First-principles data

Ni3MnO5 (C2/m); r2SCAN+U; K0 168 GPa
Ni4MnRe2As4TeO26 (P3); r2SCAN+U+rVV10 (remark: the magnetic order is undecided); E(lowest non-FM order) − E(FM) -5 meV per magnetic atom